PET-OMat-S (machine-learned potential) run on MoTa4Ti (space group C2/m), +1.5% uniaxial strain along [100], other dimensions held finished: elastic strain energy = 3.057 meV per atom, stress along the uniaxial loading direction (positive for tension) = 3.663 GPa
HSE06 run on CuF3 (space group R-3c), -1.2% biaxial strain in the (10-10) plane (remark: doubtful) finished: elastic strain energy = -136.8 meV per atom, mean in-plane stress σ∥ (positive = tensile) = -1.643 GPa
PBEsol run on ordered GaP0.8Sb0.2 (space group Imm2), +1% biaxial strain in the (100) plane finished: elastic strain energy = 2.227 meV per atom, mean in-plane stress σ∥ (positive = tensile) = 1.635 GPa
SCAN+rVV10 run on black P (space group Cmce), -2.25% uniaxial strain along [100] finished: elastic strain energy = 6.404 meV per atom, stress along the uniaxial loading direction (positive for tension) = -4.678 GPa
vdW-DF-cx run on AlZnBO4 (space group I-4), +0.8% biaxial strain in the (001) plane finished: elastic strain energy = 0.641 meV per atom, mean in-plane stress σ∥ (positive = tensile) = 1.422 GPa
MS0 run on wolframite InTaO4 (space group P2/c), +4.5% shear strain between [100] and [010] finished: elastic strain energy = 5.246 meV per atom, tangential stress = 3.091 GPa
r2SCAN+D3(BJ) run on wolframite-type ScTaO4 (space group P2/c), +2% uniaxial strain along [100] finished: elastic strain energy = 2.450 meV per atom, stress along the uniaxial loading direction (positive for tension) = 3.490 GPa
BEEF-vdW run on Ga2AlPAs2 (space group I-4m2), -0.8% biaxial strain in the (001) plane finished: elastic strain energy = 1.141 meV per atom, mean in-plane stress σ∥ (positive = tensile) = -0.934 GPa
PBEsol run on ordered Sn0.5Ge2.5N4 (space group F-43m), +1.6% biaxial strain in the (001) plane, other dimensions held finished: elastic strain energy = 7.912 meV per atom, mean in-plane stress σ∥ (positive = tensile) = 7.236 GPa
r2SCAN+rVV10+SOC run on MgSbO2F (space group P21/m), -2% uniaxial strain along [001] finished: elastic strain energy = 1.600 meV per atom, stress along the uniaxial loading direction (positive for tension) = -1.945 GPa
r2SCAN run on monoclinic Cu2GeS3, +1.6% uniaxial strain along [001], other dimensions held finished: elastic strain energy = 1.906 meV per atom, stress along the uniaxial loading direction (positive for tension) = 2.062 GPa
PET-OMAD-S (machine-learned potential) run on InYGe2O7 (space group C2), +1% biaxial strain in the (001) plane finished: elastic strain energy = 1.386 meV per atom, mean in-plane stress σ∥ (positive = tensile) = 1.666 GPa
PBEsol run on InAlPAs (space group Pmm2), -1.5% uniaxial strain along [001] finished: elastic strain energy = 0.983 meV per atom, stress along the uniaxial loading direction (positive for tension) = -0.857 GPa
PET-OMAD-S+D3(BJ) (machine-learned potential) run on ordered Ca2SiSe3.5S0.5 (space group Pm), -0.8% biaxial strain in the (100) plane finished: elastic strain energy = 0.730 meV per atom, mean in-plane stress σ∥ (positive = tensile) = -0.631 GPa
Stillinger-Weber (force field) run on ordered Cd0.4Zn0.6Se0.6Te0.4 (space group R3m), -1% biaxial strain in the (11-20) plane finished: elastic strain energy = 1.765 meV per atom, mean in-plane stress σ∥ (positive = tensile) = -1.062 GPa
PBEsol run on rhombohedral perovskite NbKO3, -1% biaxial strain in the (11-20) plane finished: elastic strain energy = 2.068 meV per atom, mean in-plane stress σ∥ (positive = tensile) = -2.624 GPa
PBEsol run on AlIn2P2As (space group P3m1), -0.5% biaxial strain in the (0001) plane finished: elastic strain energy = 0.565 meV per atom, mean in-plane stress σ∥ (positive = tensile) = -0.735 GPa
MACE-MPA-0+D3(BJ) (machine-learned potential) run on ordered Cd0.75Zn0.25O (space group P-43m), +0.5% biaxial strain in the (110) plane finished: elastic strain energy = 0.291 meV per atom, mean in-plane stress σ∥ (positive = tensile) = 0.610 GPa
LAK run on CdO (space group Fm-3m), -1.6% biaxial strain in the (001) plane finished: elastic strain energy = 5.061 meV per atom, mean in-plane stress σ∥ (positive = tensile) = -3.563 GPa
SCAN+rVV10 run on ordered Mg0.5Zn0.5O (space group P4/mmm), +1% uniaxial strain along [110], other dimensions held finished: elastic strain energy = 0.906 meV per atom, stress along the uniaxial loading direction (positive for tension) = 3.124 GPa
PET-OMat-S (machine-learned potential) run on orthorhombic BeSiN2 (space group Pna21), +1.6% biaxial strain in the (001) plane finished: elastic strain energy = 7.743 meV per atom, mean in-plane stress σ∥ (positive = tensile) = 8.807 GPa
MACE-MPA-0+D3(BJ) (machine-learned potential) run on ordered BiSbS0.5Se0.5Te2 (space group Cm), +2% uniaxial strain along [001] finished: elastic strain energy = 1.528 meV per atom, stress along the uniaxial loading direction (positive for tension) = 0.829 GPa
AM05 run on ordered Ge0.75Si0.25 (space group R3m), +1% biaxial strain in the (0001) plane finished: elastic strain energy = 2.401 meV per atom, mean in-plane stress σ∥ (positive = tensile) = 1.693 GPa
PET-OMAD-S (machine-learned potential) run on zinc-blende BeSe, +3.38% shear strain between [001] and [110] finished: elastic strain energy = 3.865 meV per atom, tangential stress = 2.168 GPa